First-principles data

We ran r2SCAN+rVV10 on a bilayer of α-In2Se3 (fourfold side up) on α-In2Se3 (fourfold side down) midway between AbBcA BaCcB and AbBcA CbAaC stacking (+2% equibiaxial strain, bottom-up stacking notation, uppercase anions) (remark: not checked against measurements) and found that its E − E(AbBcA BaCcB) is 25.37 meV per unit cell and its vertical separation between the closest atomic planes of neighboring layers is 3.173 Å.
We ran LDA on a bilayer of α-In2Se3-type Ga2Se3 (fourfold side up) on α-In2Se3-type Ga2Se3 (fourfold side down) midway between AbBcA BaCcB and AbBcA CbAaC stacking (sites lettered from the bottom, anions in capitals) (remark: not checked against measurements) and found that its E − E(AbBcA BaCcB) is 18.79 meV per unit cell and its vertical separation between the closest atomic planes of neighboring layers is 3.126 Å.